Simulation summary

rev-vdW-DF2 gives CH$_2$C(CH)NH on the Al/Cu-terminated (101) facet of the θ phase of CuAl$_2$ (remark: a pose that displaces a surface atom is lower) a shortest adsorbate-to-substrate C–Cu bond distance of 2.02 Å, a shortest adsorbate-to-substrate C–Al bond distance of 2.05 Å, a shortest adsorbate-to-substrate N–Al bond distance of 1.88 Å, a C–H bond length in the adsorbate of 1.10 Å, a maximum C–C bond distance in the adsorbate of 1.46 Å and a C–N bond length in the adsorbate of 1.35 Å.